According to rVV10, NaSbOCl4 [C2/m, #12] has a mean distance from the Sb site to its 2 nearest neighbours of 1.955 Å.
At the r2SCAN level, CsK3Au2Sb2 [Pm, #6] shows a mean distance from the Sb site to its 2 nearest neighbours of 2.659 Å.